First-principles data

| Formula | Case | Method | Remark | Transition level above valence band of amorphous InGaZnO4 (-1/-2) [eV] |
|---|---|---|---|---|
| O interstitial near the amorphous SiO2/amorphous InGaZnO4 interface | in a-InGaZnO4 4.7 Å from interface 1, nearest neighbours 1 Ga + 1 In + 1 O when q = +2, 2 Ga + 2 In when q = -2 | r²SCAN | one site in one model; a metastable level in HSE06; the glass itself may hold the carrier; includes a wider rearrangement of the stack; not converged with the cell's size; the same calculation in HSE06 missed its lab check | 0.55 |